Computed values

rutile tin dioxide (space group P4_2/mnm), Al_Sn–Zn_Sn, charge -2, spin 1/2, about Cs symmetry, nucleus: Sn with 6 O at 1.99 to 2.15 Å, 2.15 Å from the atom with the most spin by hybrid DFT (HSE06) -> net spin on the atom (in its Voronoi cell) -0.006 electrons, net s spin on the atom (in its PAW sphere) -0.004 electrons, net p spin on the atom (in its PAW sphere) -0.007 electrons, net d spin on the atom (in its PAW sphere) -0.002 electrons, net f spin on the atom (in its PAW sphere) 0.001 electrons
initially bare cubic TaN(100), after adsorbing 7.8 F per nm², reaction HF(g) → F(surface) + 1/2 H2(g), 0.77 nm² cell by RPBE//r2SCAN+rVV10 (remark: not checked against measurements; r2SCAN+rVV10's magnetism here may be an artefact; the starting surface has a lower form) -> mean reaction energy (from zero up to this coverage) -1.46 eV
pristine Cu(110) slab, band of the symmetric C-H stretch of CH3 bonded to N (2 modes per cell) at the reacting site after the step SiMe3(NMe2) → SiMe3* + NMe2*, cell area 1.1 nm² by DFT (PBEsol) (remark: the product may have lower forms) -> mean length of the stretching bonds 1.110 Å
pristine Mo(110) slab, band of the torsion of CH3 bonded to three Mo (one mode per cell) at the reacting site after the step OMe* → O* + CH3* (earlier: OMe is adsorbed alone), cell area 1.1 nm² by DFT (PBEsol) (remark: such values missed their lab check in r2SCAN+rVV10; the product may have lower forms) -> harmonic wavenumber 432 cm-1
amorphous gallium-zinc oxide (1:2 Ga:Zn), O atom (bonded to 1 Ga and 3 Zn; 3.10 Å from the defect) at an O vacancy with one H 3.8 Å away (charge -1; as H on metal; the missing O was bonded to 2 Ga and 1 Zn; the metals nearest to the vacant site are Zn at 1.7 Å, Ga at 1.8 Å, Zn at 2.1 Å, Zn at 2.4 Å and Zn at 2.8 Å) by DFT (r2SCAN) (remark: not checked against measurements; a learned potential made the glass; metals trap two of the electrons, and in HSE06 such forms are almost never as stable as charge +1; without the cell's charged background, about 0.2 eV higher per unit of positive charge; with the core hole its sign may differ) -> initial-state O 1s binding-energy shift (relative to its element's mean in the defect-free film) -0.33 eV, initial-state O 1s binding-energy shift (relative to the same atom without the defect) -0.19 eV
amorphous indium gallium zinc oxide with an atomic ratio of In:Ga:Zn = 1:4:1, Ga atom (neighbours O at 1.93, 1.99, 2.03 and 2.05 Å; H at 1.82 Å; nearest metal Ga at 2.97 Å; 1.67 Å from the defect) at an O vacancy holding one H (charge 0; as H on metal; the missing O was bonded to 2 Ga; nearest metals Ga at 1.7 Å, Ga at 2.1 Å, Ga at 2.7 Å, Zn at 2.8 Å and Zn at 3.1 Å) by LAK on r2SCAN geometries (remark: a learned potential made the glass; it may ionize in a larger cell; this form is never the stable one in HSE06) -> net s spin on the atom (in its PAW sphere) 0.042 electrons, net p spin on the atom (in its PAW sphere) 0.039 electrons, net d spin on the atom (in its PAW sphere) 0.012 electrons
osmium monosilicide (space group Pm-3m) by PBEsol + non-self-consistent spin-orbit coupling on rescaled r2SCAN geometries (remark: not checked against measurements) -> bulk ballistic conductance per area at 300 K (along [111]) 0.343 ×10¹⁵ S/m²
Si (001) (2×1 phase, H-capped elsewhere), band of the Si-H stretch of SiH bonded to Ge and two Si (one mode per cell) at the reacting site after the step Ge2H6(g) → Ge2H5* + H* (at the two atoms of one dimer (bare Si and bare Ge)), cell area 2.4 nm² by DFT (PBEsol) (remark: not checked against measurements; the product may have lower forms; rough, from few k-points) -> infrared intensity (per cell, summed over both in-plane directions) 6.5 km/mol